DFT results

RbKPtCl6 [F-43m] was studied in DFT (PBE), where its B_0 equals 12 GPa.